First-principles data

galena (PbS) in Fm-3m, (110) surface, 10.6 Å film | WC | work function: 4.22 eV; vs expt.: PbS (Fm-3m): work function 4.8 eV
orthorhombic Fe1 Mo2(001) surface in #69, 6.4 Å film | DFT (PBE) (remark: doubtful) | net moment: 0.76 μB/atom
trigonal Al2 Ni1 in #164, neutral vacancy on the Al sublattice (VAl), 27-atom cell, Ni-rich | DFT (PBEsol) | defect formation energy: 1.36 eV
orthorhombic Hf1 N3 Nb1 Ti1(010) surface in #44, 6.5 Å film | DFT (PBEsol) | work function: 2.66 eV
rhombohedral O25 P6 Si5 in #148, neutral vacancy on the O sublattice (VO) (site 3 of 5), 36-atom cell, from the pure elements | PW91 (remark: doubtful: it includes the strain energy of another functional's geometry) | defect formation energy: 4.99 eV
hexagonal As1 Sr1(10-10) surface in #189, 14.3 Å film | DFT (PBEsol) | work function: 2.65 eV
tetragonal Mg1 O4 Sn3 in #107, 2D form, 1 layer | PBE+D3(BJ) | cleavage energy: 0.50 J/m2
trigonal Bi1 Sb1 Te1 in #156 | PET-MAD-S 1.6 (machine-learned potential) | energy of formation: -0.11 eV/atom
cubic ordered Al0.75In0.25 in #221 | TPSS | density of states within about 0.4 eV of the Fermi level: 0.443 states/eV per atom | energy of mixing from Al and In in the Fm-3m structure: 157.8 meV/atom
LaRhSi3 in I4mm | r2SCAN+rVV10 | density of states within about 0.2 eV of the Fermi level: 0.337 states/eV per atom
layered hexagonal aluminium nitride(10-10) surface in #194, 14.3 Å film | PBEsol+D3(BJ) | calculated band gap: 1.90 eV; vs expt.: bulk AlN (adamantine, P63mc): band gap 6.2 eV (300 K)
orthorhombic Al1 As1 Ti1(010) surface in #43, 8.9 Å film | DFT (PBE) | calculated band gap: 0.00 eV
monoclinic ordered Hf0.25Ti0.75N(010) surface in #12, 4.6 Å film | PET-OMAD-S (machine-learned potential) | surface energy: 3.08 J/m2
orthorhombic C1 Hf1 Zr1 in #31, Ti atom occupying a Hf lattice site (TiHf), 1 in 8 | DFT (PBE) (remark: doubtful: it includes the strain energy of another functional's geometry) | substitution energy: 0.17 eV
tetragonal Cl1 Cs1 H1 K1 in #99 | HSE06 hybrid DFT | calculated widest gap near the Fermi level: 4.041 eV | calculated gap between filled and empty levels: 4.041 eV
W2Mo3 in C2/m, (100) surface, 19.2 Å film | DFT (PBEsol) | surface energy: 3.44 J/m2
In2Al3As4Sb in R3m | PET-MAD-S 1.6 (machine-learned potential) | bulk modulus: 59 GPa
Ru2PS2Br in P21, Te substituting for Br, 1 in 4 | DFT (PBEsol) (remark: doubtful: it includes the strain energy of another functional's geometry) | substitution energy: 0.35 eV
LaY2H6F3 in R-3m | r2SCAN meta-GGA | bulk modulus: 67 GPa
monoclinic ordered Sb2Se1.5Te1.5(010) surface in #12, 8.3 Å film | DFT (PBE) | ionization energy: 5.04 eV
orthorhombic Au2 Cd3 Ni3 in #47 | DFT (PBE) | lattice constant a: 3.902 Å | lattice constant b: 4.043 Å | lattice constant c: 8.130 Å
Mg3CdZn2O6 in Pm, neutral Zn vacancy (site 2 of 2), 24-atom cell | WC | net spin moment of the cell: 2 μB | largest spin moment on one atom: 0.280 μB
orthorhombic Al2 As3 Ga1(100) surface in #44, 4.1 Å film | HSE06@PBE | calculated smallest direct gap: 2.665 eV
orthorhombic zinc silicon nitride(010) surface, 9.5 Å film | PBE+D3(BJ) | electron affinity: 3.46 eV
Ru, (10-10) film, about 7 Å thick, with Ir for the outermost Ru | revPBE | density of states within about 0.2 eV of the Fermi level: 1.029 states/eV per atom
monoclinic Nb1 Se4 Te4 W3 in #6 | PBE+D3(BJ) | lattice constant a: 5.933 Å | lattice constant b: 3.420 Å | lattice constant c: 13.21 Å | density: 9.110 g/cm³ | mean distance to the nearest neighbour: 2.613 Å | β of the conventional cell: 90.02 °
trigonal ordered Zr0.5Ti0.5S2 in #164, vanadium atom occupying a Ti lattice site, 1 in 4 | PBE+D3(BJ) | calculated gap between filled and empty levels: 0.000 eV
LaCuOSe in P4/nmm, (100) surface, 8.0 Å film | PBE+D4+U (remark: doubtful: it includes the strain energy of another functional's geometry) | surface energy: 1.02 J/m2
rock salt scandium(III) nitride(001) surface in #225, 6.8 Å film | DFT (PBEsol) (remark: doubtful: it includes the strain energy of another functional's geometry) | surface energy: 1.39 J/m2
TiNbGe4 in F222, (110) surface, 8.7 Å film | DFT (PBE) | mean distance to the nearest neighbour: 2.609 Å | distance between the film's outermost nuclei: 7.886 Å | shortest distance between two atoms: 2.554 Å
tetragonal Ag1 F2 Li1 in #122, Zn atom occupying a Li lattice site (ZnLi), 1 in 8 | optB88-vdW (remark: doubtful: it includes the strain energy of another functional's geometry) | substitution energy: 2.51 eV
tetragonal bismuth oxyselenide (Bi2O2Se) in #139, (101)-oriented surface, 7.4 Å film | HSE06+D3(BJ) | calculated band gap: 2.52 eV